Computed values

Hf3Ta2NbC6 in P-3m1
functional: DFT (LDA)
density of states N(E) averaged over approximately EF ± 0.4 eV: 0.282 states/eV per atom

Ni3PdO4 in Fmmm
functional: SCAN+rVV10
density of states N(E) averaged over approximately EF ± 0.4 eV: 0.330 states/eV per atom

Al2Pt in I4/mcm, on the lattice of Al2Cu
functional: WC
density of states N(E) averaged over approximately EF ± 0.4 eV: 0.312 states/eV per atom

RbKIn2PbSn in Imm2
functional: DFT (LDA)
remark: doubtful
density of states N(E) averaged over approximately EF ± 0.4 eV: 0.295 states/eV per atom